Simulation summary

| compound | theory | remark | reaction enthalpy ΔH_r at T = 298 K [kJ mol⁻¹] |
|---|---|---|---|
| gas-phase reaction TiBr4 + HF → TiFBr3 + HBr | r2SCAN-D4//PBE0-D3(BJ) | not checked against measurements | -25.3 |